DFT results

When ZrPt2Cu (space group No. 123) is calculated with r²SCAN, the mass per unit volume is 14.37 g cm⁻³, the decomposition energy (negative if stable) is 160 meV/atom, the atomisation energy per atom is 5.97 eV atom⁻¹ and the DOS at the Fermi level is 0.64 per eV per atom. We ran PBEsol on the Mn2RhPb(112) surface (space group No. 119) and found that its vacuum work function is 4.32 eV. When AlPSe2S2 (space group No. 16) is calculated with r²SCAN, the calculated lowest direct bandgap is 2.24 eV. We ran G0W0 with the Bethe-Salpeter equation (from r2SCAN) on monocalcium aluminate (CaAl2O4) (space group No. 11) and found that its calculated optical band gap (G0W0-BSE) is 7.49 eV, its energy of the lowest-lying direct excitonic state at the G₀W₀+BSE level is 7.50 eV and its calculated excitonic binding energy entering the optical bandgap is 0.72 eV.